Simulation summary

compound & space group & system & functional & remark & vertical optical transition energy for electron ionization at q = -1 [eV] \\
\hline
monoclinic HfO2 & P21/c & La on Hf's site next to interstitial H, net spin 0 μB at charge 0 and 1 μB at charge -1 & DD-r2SCAN & one charge is never the lowest (negative U); such values missed their lab check & 1.56 \\